Simulation summary

According to r2SCAN + T-matrix and Boltzmann transport, substitutional W in carbon (#227) (charge -1, 1 unpaired electron, no free-carrier scattering, 1e20 defects/cm³) (remark: this method missed its lab check on dopants that give free carriers; leaves out scattering by the defect's spin or reorientation; rough, as its electronic state depends on the k-points; the force constants are rough) has an average rate of phonon scattering by defects at 4 THz of 990 ns⁻¹, an average rate of phonon scattering by defects at 6 THz of 110 ns⁻¹, an average rate of phonon scattering by defects at 8 THz of 49 ns⁻¹, an average rate of phonon scattering by defects at 12 THz of 87 ns⁻¹, an average rate of phonon scattering by defects at 16 THz of 190 ns⁻¹ and an average rate of phonon scattering by defects at 24 THz of 130 ns⁻¹.
At the HSE06 (partly with r2SCAN force constants) + T-matrix and Boltzmann transport level, a Ta substitutional on Ga in zinc blende gallium arsenide (charge +2, no free-carrier scattering, 1e20 defects/cm³) (remark: the same calculation in r2SCAN missed its lab check on dopants that give free carriers; the defect's scattering is probably a little low; from a small supercell, whose images affect the defect strongly) shows an average rate of phonon scattering by defects at 0.5 THz of 0.093 ns⁻¹, an average rate of phonon scattering by defects at 1 THz of 2.2 ns⁻¹, an average rate of phonon scattering by defects at 1.5 THz of 28 ns⁻¹, an average rate of phonon scattering by defects at 2 THz of 110 ns⁻¹, an average rate of phonon scattering by defects at 3 THz of 59 ns⁻¹ and an average rate of phonon scattering by defects at 4 THz of 71 ns⁻¹.
According to PBEsol (partly with r2SCAN force constants) + T-matrix and Boltzmann transport, Mn on In's site in bixbyite In2O3 (Ia-3) (C2-symmetric In site, charge +1, 3 unpaired electrons, no free-carrier scattering, 1e20 defects/cm³) (remark: the same calculation in r2SCAN missed its lab check on dopants that give free carriers; the defect's scattering is probably a little low; leaves out scattering by the defect's spin or reorientation) has an average rate of phonon scattering by defects at 0.5 THz of 0.018 ns⁻¹, an average rate of phonon scattering by defects at 1 THz of 0.30 ns⁻¹, an average rate of phonon scattering by defects at 1.5 THz of 1.6 ns⁻¹, an average rate of phonon scattering by defects at 2 THz of 5.7 ns⁻¹, an average rate of phonon scattering by defects at 3 THz of 41 ns⁻¹ and an average rate of phonon scattering by defects at 4 THz of 52 ns⁻¹.
According to r2SCAN + T-matrix and Boltzmann transport, Zr on Al's site in alpha-Al2O3 (R-3c) (neutral, 1 unpaired electron, 1e20 defects/cm³) (remark: this method missed its lab check; leaves out scattering by the defect's spin or reorientation) has an average rate of phonon scattering by defects at 2 THz of 2.1 ns⁻¹, an average rate of phonon scattering by defects at 3 THz of 17 ns⁻¹, an average rate of phonon scattering by defects at 4 THz of 210 ns⁻¹, an average rate of phonon scattering by defects at 6 THz of 230 ns⁻¹, an average rate of phonon scattering by defects at 8 THz of 150 ns⁻¹ and an average rate of phonon scattering by defects at 12 THz of 160 ns⁻¹.
At the r2SCAN + T-matrix and Boltzmann transport level, an Au substitutional on C in beta-silicon carbide (charge +2, 1 unpaired electron, no free-carrier scattering, 1e20 defects/cm³) (remark: this method missed its lab check on dopants that give free carriers; the defect's scattering is probably a little low; leaves out scattering by the defect's spin or reorientation; rough, as its electronic state depends on the k-points; its structure depends on the supercell's size) shows an average rate of phonon scattering by defects at 2 THz of 19 ns⁻¹, an average rate of phonon scattering by defects at 3 THz of 130 ns⁻¹, an average rate of phonon scattering by defects at 4 THz of 28 ns⁻¹, an average rate of phonon scattering by defects at 6 THz of 53 ns⁻¹, an average rate of phonon scattering by defects at 8 THz of 150 ns⁻¹ and an average rate of phonon scattering by defects at 12 THz of 130 ns⁻¹.
According to HSE06 (partly with r2SCAN force constants) + T-matrix and Boltzmann transport, a Co substitutional on Zn in wurtzite zinc oxide (neutral, 3 unpaired electrons, 1e20 defects/cm³) (remark: the same calculation in r2SCAN missed its lab check; leaves out scattering by the defect's spin or reorientation; the change in the bonds probably reaches beyond the atoms calculated) has an average rate of phonon scattering by defects at 1.5 THz of 0.031 ns⁻¹, an average rate of phonon scattering by defects at 2 THz of 0.090 ns⁻¹, an average rate of phonon scattering by defects at 3 THz of 0.76 ns⁻¹ and an average rate of phonon scattering by defects at 4 THz of 1.6 ns⁻¹.
At the HSE06 (partly with r2SCAN force constants) + T-matrix and Boltzmann transport level, W on Ga's site in wurtzite GaN (P63mc) (charge +1, 2 unpaired electrons, no free-carrier scattering, 1e20 defects/cm³) (remark: the same calculation in r2SCAN missed its lab check on dopants that give free carriers; the defect's scattering is probably a little low; leaves out scattering by the defect's spin or reorientation; from a small supercell, whose images affect the defect strongly) shows an average rate of phonon scattering by defects at 1 THz of 0.26 ns⁻¹, an average rate of phonon scattering by defects at 1.5 THz of 2.2 ns⁻¹, an average rate of phonon scattering by defects at 2 THz of 23 ns⁻¹, an average rate of phonon scattering by defects at 3 THz of 170 ns⁻¹, an average rate of phonon scattering by defects at 4 THz of 58 ns⁻¹ and an average rate of phonon scattering by defects at 6 THz of 43 ns⁻¹.